DFT results

When a neutral Ag monovacancy in Ag3 Bi1 Cs6 Ta2 Te12 (space group C2/c, no. 15) is calculated with r²SCAN+rVV10, the vacancy-induced Δμ$_{tot}$ is 0.00 Bohr magnetons.
We ran r2SCAN on a neutral Cd monovacancy in As2 Ca2 Cd1 (space group Cmc2$_1$, no. 36) and found that its vacancy-induced Δμ$_{tot}$ is 0.00 Bohr magnetons.
We ran r2SCAN on a neutral Pd vacancy in BaPdPt2 (space group Cm) and found that its vacancy-induced Δμ$_{tot}$ is 0.00 Bohr magnetons.
We ran r2SCAN on a neutral Ti monovacancy in Ba4 O12 Ti1 Zr3 (space group I4mm, no. 107) and found that its vacancy-induced Δμ$_{tot}$ is 0.00 Bohr magnetons.
When a neutral Se monovacancy in Ba2 Bi1 Li1 Se1 (space group P6$_3$/mmc, no. 194) is calculated with r2SCAN, the vacancy-induced Δμ$_{tot}$ is 0.00 Bohr magnetons.
We ran r2SCAN on a neutral Co monovacancy in Al8 Co5 Cu3 (space group Pm$\bar{3}$m, no. 221) and found that its vacancy-induced Δμ$_{tot}$ is 2.1 Bohr magnetons.
We ran r2SCAN on a neutral Se monovacancy in Ga1 Se4 Si1 Tm2 (space group P$\bar{3}$m1, no. 164) (remark: 4f moments left out) and found that its vacancy-induced Δμ$_{tot}$ is 0.00 Bohr magnetons.
When a neutral O monovacancy in pyrite iridium oxide is calculated with r2SCAN, the vacancy-induced Δμ$_{tot}$ is -1.95 Bohr magnetons.
When a neutral O vacancy in ScInO3 (space group R3c) is calculated with r2SCAN, the vacancy-induced Δμ$_{tot}$ is 0.00 Bohr magnetons.
We ran r2SCAN on a neutral O monovacancy in Ir3 O14 Pb4 W1 (space group R$\bar{3}$m, no. 166) and found that its vacancy-induced Δμ$_{tot}$ is -2.75 Bohr magnetons.
When a neutral Y monovacancy in Os3 Si4 W1 Y2 (space group C222, no. 21) is calculated with r2SCAN, the vacancy-induced Δμ$_{tot}$ is 0.00 Bohr magnetons.
We ran r2SCAN on a neutral O monovacancy in Cu2 Mo1 O8 W1 (space group P$\bar{1}$, no. 2) and found that its vacancy-induced Δμ$_{tot}$ is 1.01 Bohr magnetons.
When a neutral O monovacancy in Bi1 Li3 O6 Zn2 (space group Fddd, no. 70) is calculated with r²SCAN+rVV10, the vacancy-induced Δμ$_{tot}$ is 0.00 Bohr magnetons.
When a neutral Sr monovacancy in Sn1 Sr1 Te2 (space group Pm, no. 6) is calculated with r2SCAN, the vacancy-induced Δμ$_{tot}$ is 0.00 Bohr magnetons.
When a neutral N monovacancy in N40 Rh1 Sc8 Ti31 (space group P4/m, no. 83) is calculated with r2SCAN, the vacancy-induced Δμ$_{tot}$ is 0.00 Bohr magnetons.
When a neutral Te vacancy in KSrCaYTe4 (space group R3m) is calculated with r²SCAN+rVV10, the vacancy-induced Δμ$_{tot}$ is 0.00 Bohr magnetons.
When a neutral N vacancy in Eu2Hf7N11 (space group C2/m) is calculated with r2SCAN, the vacancy-induced Δμ$_{tot}$ is 2.1 Bohr magnetons.
When a neutral O monovacancy in Nd7 O24 Ru8 Th1 (space group Pmm2, no. 25) is calculated with r2SCAN (remark: 4f moments left out), the vacancy-induced Δμ$_{tot}$ is -0.04 Bohr magnetons.
We ran r2SCAN on a neutral Pb monovacancy in Bi1 K1 Pb2 Se4 (space group R$\bar{3}$m, no. 166) and found that its vacancy-induced Δμ$_{tot}$ is 0.00 Bohr magnetons.
We ran r²SCAN+rVV10 on a neutral O vacancy in Sr3Bi4Sb2O18 (space group P321) and found that its vacancy-induced Δμ$_{tot}$ is 0.00 Bohr magnetons.
We ran r²SCAN+rVV10 on a neutral Pb monovacancy in Bi1 Na1 Pb2 S2 Se2 (space group R$\bar{3}$m, no. 166) and found that its vacancy-induced Δμ$_{tot}$ is 0.00 Bohr magnetons.
We ran r²SCAN+U on a neutral O monovacancy in Ba2 Ir1 Ni1 O6 (space group P3m1, no. 156) and found that its vacancy-induced Δμ$_{tot}$ is 1.44 Bohr magnetons.
We ran PBEsol on a neutral N vacancy in Li13Zn11N12 (space group P1) and found that its vacancy-induced Δμ$_{tot}$ is 0.00 Bohr magnetons.
When a neutral N vacancy in NaB4C2N3 (space group C2/c) is calculated with r2SCAN, the vacancy-induced Δμ$_{tot}$ is 1 Bohr magnetons.